Calculated properties

| formula | space group | theory | result | lab value |
|---|---|---|---|---|
| diamond (C) | - | GGA-PBEsol | shear modulus (Hill average) 529.2 GPa; Young's modulus (Hill average) 1140 GPa; elastic constant C11 1070 GPa; elastic constant C12 139.5 GPa; elastic constant C44 576.7 GPa | shear modulus 530.6 GPa (diamond, 300 K), Young's modulus 1000 GPa (diamond, 298 K), C11 1076 GPa (diamond, 300 K), C12 124 GPa (diamond, single crystal, 298 K), C44 578 GPa (diamond, single crystal, 298 K, adiabatic) |
| BaPbSe2 | P4/mmm | GGA-PBEsol | shear modulus (Hill average) 22.69 GPa; Young's modulus (Hill average) 58.31 GPa; highest zone-centre vibration of the computed cell 152.9 cm⁻¹; Poisson's ratio (Hill average) 0.285; longitudinal speed of sound in a polycrystal 3.398 km/s; transverse speed of sound in a polycrystal 1.863 km/s | - |
| TiWAl6 | P4/mmm | SevenNet-l3i5 (machine-learned potential) | shear modulus (Hill average) 35.65 GPa; Young's modulus (Hill average) 97.96 GPa; elastic constant C11 169.1 GPa; elastic constant C12 154.3 GPa; elastic constant C13 87.44 GPa; elastic constant C33 178.5 GPa | - |
| SnPbTe2 | P4/mmm | GGA-PBEsol | shear modulus (Hill average) 29.27 GPa; Young's modulus (Hill average) 72.70 GPa; highest zone-centre vibration of the computed cell 92.03 cm⁻¹; energy of mixing from PbTe and SnTe in the Fm-3m structure 7.024 meV/atom; Poisson's ratio (Hill average) 0.242; longitudinal speed of sound in a polycrystal 3.381 km/s | - |